Computed values

r²SCAN predicts that HoGaO3 (Pnma) has an electronic permittivity of 4.18, an ionic permittivity of 14.2, a refractive index of 2.04, a birefringence of 0.033, a reflectance below the gap of 0.118 and an electronic polarisability of 6.66 Å³ per formula unit.
HSE predicts that tantalum vanadium oxide (TaVO4) (I41md, no. 109) has an electronic permittivity of 5.07, a refractive index of 2.25, a birefringence of 0.041, a reflectance below the gap of 0.148 and an electronic polarisability of 9.15 Å³ per formula unit.
r²SCAN gives T2-MgAl2C2 (P-3m1, no. 164) an electronic permittivity of 7.27, an ionic permittivity of 12.9, a refractive index of 2.70, a birefringence of 0.189, a reflectance below the gap of 0.211 and an electronic polarisability of 9.20 Å³ per formula unit.
r²SCAN and r²SCAN+rVV10 gives AgGa2AsSe2 (I-4m2, no. 119) an electronic permittivity of 9.35, an ionic permittivity of 2.64, a refractive index of 3.06, a birefringence of 0.092, a reflectance below the gap of 0.257 and an electronic polarisability of 25.2 Å³ per formula unit.
r²SCAN and r²SCAN+rVV10 gives WMo3S8 (P-6m2) an electronic permittivity of 11.5, an ionic permittivity of 0.07, a refractive index of 3.38, a birefringence of 1.402, a reflectance below the gap of 0.296 and an electronic polarisability of 40.3 Å³ per formula unit.
HSE gives hafnium zirconium oxide (HfZrO4) (P-4m2, no. 115) an electronic permittivity of 4.59, a refractive index of 2.14, a birefringence of 0.102, a reflectance below the gap of 0.132 and an electronic polarisability of 8.74 Å³ per formula unit.
r²SCAN predicts that SrPdP2O7 (Imma, no. 74) (remark: has imaginary modes) has an electronic permittivity of 3.20, a refractive index of 1.79, a birefringence of 0.063, a reflectance below the gap of 0.080, an electronic polarisability of 15.1 Å³ per formula unit and a highest polar longitudinal frequency of 1262 cm-1.
r²SCAN and r²SCAN+rVV10 gives sodium gallium bromide (NaGaBr4) (Pnma, no. 62) an electronic permittivity of 2.99, an ionic permittivity of 3.71, a refractive index of 1.73, a birefringence of 0.019, a reflectance below the gap of 0.071 and an electronic polarisability of 17.6 Å³ per formula unit.
r²SCAN and r²SCAN+rVV10 gives SrLaPSe (R3m, no. 160) an electronic permittivity of 7.36, an ionic permittivity of 10.3, a refractive index of 2.71, a birefringence of 0.174, a reflectance below the gap of 0.213 and an electronic polarisability of 19.0 Å³ per formula unit.
r²SCAN predicts that Ag3AuSe2 (R32) has an electronic permittivity of 11.6, an ionic permittivity of 7.00, a refractive index of 3.41, a birefringence of 0.438, a reflectance below the gap of 0.299 and an electronic polarisability of 24.9 Å³ per formula unit.
HSE gives gold oxide (AuO) (P21/c, no. 14) an electronic permittivity of 8.19, a refractive index of 2.86, a birefringence of 0.638, a reflectance below the gap of 0.233 and an electronic polarisability of 4.97 Å³ per formula unit.
r²SCAN+U and PBEsol+U predicts that La4Mn5Si4O22 (C2/m, no. 12) has an electronic permittivity of 4.75, a refractive index of 2.18, a birefringence of 0.189, a reflectance below the gap of 0.138, an electronic polarisability of 55.6 Å³ per formula unit and a highest polar longitudinal frequency of 1126 cm-1.